Computed values

Crystal, Case, Theory, Remark, min E_seg vs. substitutional solute in bulk NiSi (E_seg < 0: segregation favored) [eV]
carbon substituted for silicon at the (101) twin boundary in MnP-structured NiSi, areal solute density 1/1.01 nm⁻², r2SCAN, not checked against measurements; the solute relaxes over 1 Å off that site, -0.46
S substituting for Si at the coincidence interface of Pnma NiSi(010) with two sheets of graphene, "one solute atom per 1.13 nm², matched at 4:21 surface cells, rotated by 12.6°, graphene strained by 2.4% and 1%", rev-vdW-DF2, "not checked against measurements; an idealized interface, with no sites tried inside the graphene", -1.80